Computed values

## defect chalcopyrite ZnGa2S4 (space group I-4)
HSE06@PBE results
calculated smallest direct gap: 3.469 eV